Simulation summary

bare Mo(110), surface Mo atom (bonded to H and 10 Mo; level with the adsorbate-free surface's top heavy atom; one of 2 alike) beside reacted BuSH (split into C4H9S (on Mo) and H (on Mo)), coverage 0.89 per nm² / PBEsol ΔSCF on r2SCAN+rVV10 geometries (remark: its lab check passed, but had no case like this; other products may be lower) / BE(Mo 3d5/2) relative to the Fermi edge with single-line experimental calibration: 227.72 eV / Mo 3d5/2 BE shift from the substrate signal: -0.17 eV